Calculated properties

Task: estimate the OFR2 result for WRuAg2 (No. 63).
Answer: energy of formation 0.50 eV per atom

Q: What does r²SCAN give for InGa5Bi6 (No. 156) (lattice fixed to that of InGa5Sb6)?
A: The lowest optical phonon at the zone centre (negative if imaginary) is 14.66 cm⁻¹.

Q: What does SevenNet-0 (machine-learned potential) give for NbWPt2 (No. 47)?
A: The bulk modulus is 254 GPa.

Task: estimate the r²SCAN result for ScZn2GaAl (No. 44) (remark: without LO-TO splitting).
Answer: top optical phonon 298 cm⁻¹

Task: estimate the r²SCAN result for Sr2PtZn (No. 38).
Answer: electron-phonon coupling constant λ 0.243 and electrons' mean free path at 300 K 10.44 nm

Q: What does PET-OMAD-S (machine-learned potential) give for Au2ZnSnTe4 (No. 82)?
A: The volume is 31.0 Å³ per atom.

Task: estimate the HSE result for PbO2 (No. 87).
Answer: lowest optical phonon at the zone centre (negative if imaginary) 50.34 cm⁻¹

Task: estimate the GGA-PBEsol result for Sr2Cu3O5 (No. 65).
Answer: lowest optical phonon at the zone centre (negative if imaginary) 61.17 cm⁻¹

Task: estimate the GGA-PBEsol result for Mg2ZnAs2 (No. 156).
Answer: volume 19.8 Å³ per atom

Q: What does r²SCAN give for Ti3NbC3N (No. 38)?
A: The electron-phonon coupling constant λ is 0.539 and the electrons' mean free path at 300 K is 5.813 nm.

Q: What does GGA-PBEsol give for BaCaCuGe (No. 160) (remark: without LO-TO splitting)?
A: The top optical phonon is 203 cm⁻¹.

Q: What does r²SCAN+D3(BJ) give for AuNO2F6 (P2/m) (at 0.5 GPa)?
A: The lowest optical phonon at the zone centre (negative if imaginary) is 47.46 cm⁻¹.

Q: What does HSE give for CaRh3InGe (No. 187)?
A: The volume is 18.6 Å³ per atom.

Q: What does GGA-PBEsol give for RbNa2OCl (P4/mbm)?
A: The shear modulus (Hill average) is 16.50 GPa, the Young's modulus (Hill average) is 39.41 GPa, the elastic constant C11 is 61.25 GPa, the elastic constant C12 is 7.84 GPa, the elastic constant C13 is 3.14 GPa and the elastic constant C33 is 45.52 GPa.

Task: estimate the GGA-PBEsol result for LuCoSi (No. 129).
Answer: density of states within about 0.4 eV of the Fermi level 0.753 states/eV per atom and highest zone-centre vibration of the computed cell 375.4 cm⁻¹

Task: estimate the GW (G0W0 from r²SCAN) result for MgCd2SeTe2 (Cm) (at 2 GPa).
Answer: calculated band gap 2.35 eV